When GeO2 (rutile, P42/mnm) at ambient pressure is measured, the highest zone-centre phonon is 870 cm⁻¹ (single crystal, B2g, Raman). GeO2 (Pa-3) (at 3 GPa) was studied in rigid-ion Morse (force field) (remark: without LO-TO splitting), where its maximum zone-center phonon frequency (no LO-TO splitting) equals 925 cm-1.

HfPtS4 (P2/m) was studied in PET-MAD-S 1.6+D3(BJ) (machine-learned potential) (remark: without LO-TO splitting), where its maximum zone-center phonon frequency (no LO-TO splitting) equals 340 cm-1.

ordered Si0.5Ge0.5O2 (P21/c, no. 14) (biaxial ε∥ = +1.5%, (001) plane) was studied in mBJ, where its computed Eg equals 4.67 eV.

ordered Pt2Ge0.5Si0.5 (Pmmn, no. 59) (lattice parameters set to Ni4GeSi values) was studied in GGA-PBE, where its nearest-neighbor distance averaged over all atoms equals 2.357 angstrom and its first-shell ⟨d⟩ at the Pt site equals 2.564 angstrom.

Na4TeO5 (P-1, no. 2) was studied in revPBE+D3(BJ), where its computed smallest direct gap equals 2.424 eV.

Within GGA-PBEsol, GaScP2O8 (P-4, no. 81) is found to have a heat of formation of -2.53 eV per atom.

Al3NP2 (I-4m2) was studied in PW91, where its min. optical phonon freq. at Γ (imag. as negative) equals 126.7 cm-1.

NiMoSiGe (Pmm2, no. 25) was studied in PET-OMat-S (machine-learned potential), where its Voigt–Reuss–Hill shear modulus equals 51.46 GPa, its Young's modulus (Voigt–Reuss–Hill average) equals 140.0 GPa, its νH equals 0.360, its longitudinal acoustic velocity (polycrystalline average) equals 5.486 km/s, its polycrystalline transverse sound velocity equals 2.564 km/s and its Debye temperature derived from elastic moduli equals 360.5 K.

CuCoSi2 (Pmc21, no. 26) was studied in PET-OMAD-S (machine-learned potential), where its cell volume per atom equals 12.2 Å3/atom.

Within r²SCAN, Ti2Si2N4SO (Cm, no. 8) is found to have a computed Eg of 2.28 eV.

carbon dioxide (CO2) (P42/mnm, no. 136) (4.5 GPa) was studied in PET-MAD-S 1.6 (machine-learned potential), where its min. optical phonon freq. at Γ (imag. as negative) equals -328.1 cm-1.

Within MACE-MPA-0 (machine-learned potential), Pt6AgIn (P4/mmm) (+2% biaxial strain in the (110) plane) is found to have a cell volume per atom of 16.6 Å3/atom.

NbTi2ZrSi8 (Pm, no. 6) was studied in r²SCAN, where its a-axis length equals 7.138 angstrom, its length of lattice vector b equals 3.599 angstrom, its lattice constant c equals 7.239 angstrom, its crystal density equals 4.649 g/cc, its nearest-neighbor distance averaged over all atoms equals 2.512 angstrom and its conventional unit cell angle β equals 104.3 °.

Within r²SCAN, MgCd4ZnS6 (P3m1) is found to have a mh* (harmonic average over directions) of 0.530 m_0.

Within MACE-MPA-0 (machine-learned potential), AuMnP (P-62m) (remark: without LO-TO splitting) is found to have a maximum zone-center phonon frequency (no LO-TO splitting) of 239 cm-1.

ordered NbS1.5Se0.5 (P-3m1, no. 164) (P-3m1 ordering, 5% unlike pairs) was studied in GFN1-xTB (tight binding), where its cell volume per atom equals 16.6 Å3/atom.